Calculated properties

PET-OMAD-S (machine-learned potential) gives Ag₂TiS₃ (Cc) a G_Hill of 9.63 GPa, a modulus of elasticity (Hill average) of 26.47 GPa, a largest normal-mode wavenumber at the simulation cell's Brillouin-zone center of 432.3 cm⁻¹, a Voigt-Reuss-Hill Poisson ratio ν_VRH of 0.374, a longitudinal sound velocity vl (polycrystalline) of 3.211 km/s and a shear sound speed (polycrystalline) of 1.438 km/s. Stillinger-Weber (force field) predicts that HgZn7S8 (P3m1) has a G_Hill of 21.65 GPa, a modulus of elasticity (Hill average) of 59.30 GPa, an elastic tensor component C11 of 100.7 GPa, an elastic tensor component C12 of 58.07 GPa, an elastic tensor component C13 of 62.80 GPa and an elastic tensor component C33 of 118.6 GPa. vdW-DF-cx gives InHgF₃ (Pm3̄m) a G_Hill of 15.31 GPa, a modulus of elasticity (Hill average) of 43.08 GPa, an elastic tensor component C11 of 131.9 GPa, an elastic tensor component C12 of 49.69 GPa and an elastic tensor component C44 of 6.75 GPa. PET-OMat-S (machine-learned potential) gives Pt₃Pd (Pm3̄m) a G_Hill of 41.69 GPa, a modulus of elasticity (Hill average) of 117.8 GPa, an elastic tensor component C11 of 251.9 GPa, an elastic tensor component C12 of 211.1 GPa, an elastic tensor component C44 of 67.03 GPa and a Voigt-Reuss-Hill Poisson ratio ν_VRH of 0.413. PET-OMAD-S (machine-learned potential) predicts that Lu3TlC (Pm-3m) has a G_Hill of 65.30 GPa, a modulus of elasticity (Hill average) of 156.7 GPa, an elastic tensor component C11 of 189.6 GPa, an elastic tensor component C12 of 35.80 GPa, an elastic tensor component C44 of 58.53 GPa and a Voigt-Reuss-Hill Poisson ratio ν_VRH of 0.200. PET-OMAD-S+D3(BJ) (machine-learned potential) predicts that Hf₃S₄Se₂ (Cm) has a G_Hill of 32.52 GPa, a modulus of elasticity (Hill average) of 78.73 GPa, a largest normal-mode wavenumber at the simulation cell's Brillouin-zone center of 320.4 cm⁻¹ and a Voigt-Reuss-Hill Poisson ratio ν_VRH of 0.210. PET-OMat-S (machine-learned potential) gives NbPd₅Zn (P4/mmm) a G_Hill of 58.17 GPa, a modulus of elasticity (Hill average) of 153.8 GPa, an elastic tensor component C11 of 228.7 GPa, an elastic tensor component C12 of 109.9 GPa, an elastic tensor component C13 of 118.6 GPa and an elastic tensor component C33 of 160.9 GPa. PET-OMat-S (machine-learned potential) gives BeHg3S4 (P-43m) a G_Hill of 23.10 GPa, a modulus of elasticity (Hill average) of 61.08 GPa, an elastic tensor component C11 of 76.49 GPa, an elastic tensor component C12 of 47.75 GPa, an elastic tensor component C44 of 31.75 GPa and a Voigt-Reuss-Hill Poisson ratio ν_VRH of 0.322. PET-MAD-S 1.6 (machine-learned potential) predicts that BaCaF₄ (I4₁/amd) has a G_Hill of 23.47 GPa, a modulus of elasticity (Hill average) of 63.39 GPa, an elastic tensor component C11 of 119.7 GPa, an elastic tensor component C12 of 53.84 GPa, an elastic tensor component C13 of 48.92 GPa and an elastic tensor component C33 of 97.57 GPa. PET-OMAD-S (machine-learned potential) predicts that Ca2RhSi (Amm2) has a G_Hill of 20.66 GPa, a modulus of elasticity (Hill average) of 54.51 GPa, a Voigt-Reuss-Hill Poisson ratio ν_VRH of 0.319, a longitudinal sound velocity vl (polycrystalline) of 4.535 km/s, a shear sound speed (polycrystalline) of 2.337 km/s and an elastic-constant Debye temperature TD of 273.3 K. PET-OMat-S (machine-learned potential) predicts that Cs₄Na₂Li₂TeSe₃ (Fmm2) has a G_Hill of 7.57 GPa, a modulus of elasticity (Hill average) of 19.61 GPa, a largest normal-mode wavenumber at the simulation cell's Brillouin-zone center of 264.4 cm⁻¹, a formation energy referenced to the P4̄m2 phases of Cs₂NaLiTe₂ and Cs₂NaLiSe₂ of 7.509 meV atom⁻¹, a Voigt-Reuss-Hill Poisson ratio ν_VRH of 0.296 and a longitudinal sound velocity vl (polycrystalline) of 2.602 km/s. PET-OMat-S (machine-learned potential) predicts that Pt₂Ni₂CuRu₃ (Fmmm) has a G_Hill of 105.4 GPa, a modulus of elasticity (Hill average) of 274.7 GPa, a largest normal-mode wavenumber at the simulation cell's Brillouin-zone center of 253.3 cm⁻¹, a formation energy referenced to the P4/mmm phases of PtNiCu₂ and PtNiRu₂ of 43.85 meV atom⁻¹, a Voigt-Reuss-Hill Poisson ratio ν_VRH of 0.303 and a longitudinal sound velocity vl (polycrystalline) of 5.243 km/s.